When the (112̄0) face of L11 PtPd (film 6.9 angstroms in thickness) is calculated with DFT-PBE (remark: doubtful: it includes the strain energy of another functional's geometry), the surface energy σ is 1.7 J m-2.